{"formula": "*SiH2Cl2 → *SiHCl2 + *H over Mo(110)", "xc": "r2SCAN+rVV10//rev-vdW-DF2", "remark": "not checked against measurements", "energy change of the surface reaction, each species adsorbed on its own [eV]": -0.26}
{"formula": "*CH2C(C)CHO + *O → *CH2C(C)CO + *OH on Ru(10-15)", "xc": "optB88-vdW//rev-vdW-DF2", "remark": "not checked against measurements", "energy change of the surface reaction, each species adsorbed on its own [eV]": 0.33}